First-principles data

ωB97M-V//ωB97X-D3(BJ) gives the gas-phase protolysis Cu(P(CH3)3)Cp + HI → Cu(P(CH3)3)I + CpH (remark: this method missed its lab check on transition metals' reaction enthalpies) a reaction enthalpy at 298 K of -77.7 kJ/mol, a Gibbs energy of reaction at 100 °C and 1 bar of -83.5 kJ/mol, a Gibbs energy of reaction at 200 °C and 1 bar of -85.1 kJ/mol, a Gibbs energy of reaction at 300 °C and 1 bar of -86.6 kJ/mol and a Gibbs energy of reaction at 400 °C and 1 bar of -87.8 kJ/mol.

PW6B95-D3(BJ)//ωB97X-D3(BJ) gives the gas-phase proton-transfer reaction MoO2Cl2 + PH3 → MoO2(PH2)Cl + HCl (remark: the same calculation in ωB97M-V missed its lab check on transition metals' reaction enthalpies) a reaction enthalpy at 298 K of 77.3 kJ/mol.

PW6B95-D3(BJ)//ωB97X-D3(BJ) gives the gas-phase abstraction SiH(N(CH3)2)3 + NH2 → SiH(N(CH2)(CH3))(N(CH3)2)2 + NH3 a reaction enthalpy at 298 K of -70.8 kJ/mol.

r2SCAN-D4//ωB97X-D3(BJ) gives the vapor-phase conversion of SiF3CH3 and Al(CH3)3 into SiF2(CH3)2 and Al(CH3)2F by exchange of ligands (remark: not checked against measurements) a reaction enthalpy at 298 K of -49.0 kJ/mol.

PW6B95-D3(BJ)//ωB97X-D3(BJ) gives the gas-phase reaction Ru(dmbd)(CO)2 + SiH3NHSiH3 → RuH(N(SiH3)2)(dmbd)(CO)2 (second reactant: a molecular model of an imide bridge; surface modeled: silicon nitride; dmbd: 2,3-dimethylbutadiene) (remark: not checked against measurements; the new group bends back onto the metal, which a surface may not allow; an atom bridges the metal and another atom in the product) a reaction enthalpy at 298 K of -17.2 kJ/mol.

PBE0-D3(BJ)//ωB97X-D3(BJ) predicts that the protolysis of Ti(N(CH3)2)4 by HI in the gas phase, giving Ti(N(CH3)2)3I and HN(CH3)2 (remark: the same calculation in ωB97M-V missed its lab check on transition metals' reaction enthalpies) has a reaction enthalpy at 298 K of -107.4 kJ/mol.

PW6B95-D3(BJ)//ωB97X-D3(BJ) predicts that the gas-phase ligand exchange Sc(N(CH3)2)3 + SiH2Cl2 → Sc(N(CH3)2)2Cl + SiH2ClN(CH3)2 (remark: not checked against measurements) has a reaction enthalpy at 298 K of -107.9 kJ/mol.

PW6B95-D3(BJ)//ωB97X-D3(BJ) (ωB97X-V for some structures) gives gas-phase Ni(dmap)2 + CH3 ⟶ Ni(CH3N(CH2)CH2CH(CH3)O)(dmap) + CH4 (dmap: 1-dimethylamino-2-propoxide) (remark: the same calculation in ωB97M-V missed its lab check on transition metals' reaction enthalpies; spin-contaminated) a reaction enthalpy at 298 K of -75.0 kJ/mol.